## Mo(110) (clean surface), surface Mo atom (bonded to 10 Mo, and to 2 C of the adsorbate; 0.1 Å above the adsorbate-free surface's top heavy atom) beside intact adsorbed RuCp2, adsorption density 0.89 nm⁻²
RPBE ΔSCF on r2SCAN+rVV10 geometries results
remark: its lab check passed, but had no case like this; partly dissociated, with a bond stretched by over 18%
EB(Mo 3d5/2) (EF = 0, calibrated to one experimental line): 227.80 eV
EB(Mo 3d5/2) − EB(substrate Mo 3d5/2): -0.09 eV